Computed values

interstitial O atom in the vicinity of the a-ZrO₂/a-Al₂O₃ interface (5.3 Å into amorphous ZrO₂ from interface 1, bonded to 1 O + 2 Zr at charge +2 and to 3 Zr at charge -2) was studied in r2SCAN meta-GGA (remark: one site in one model; a metastable level in HSE06; the glass itself may hold the carrier; not converged with the cell's size; its depth differs with its charge; the same calculation in HSE06 missed its lab check), where its Fermi level above the amorphous ZrO₂ VBM at which charge states -1 and -2 have equal formation energy equals 0.30 eV.
Within TASK, N-decorated O vacancy near the interface of amorphous ZrO₂ on amorphous SiO₂ (within non-crystalline ZrO₂, 0.3 Å from interface no. 1) (remark: one site in one model; the glass itself may hold the carrier; the passivant doesn't stay bonded at the defect; the defect moves or rebonds away from this site; includes a wider rearrangement of the stack; an unsure charge correction; the same calculation in HSE06 missed its lab check) is found to have a Fermi level above the amorphous ZrO₂ VBM at which charge states +5 and +3 have equal formation energy of 0.27 eV.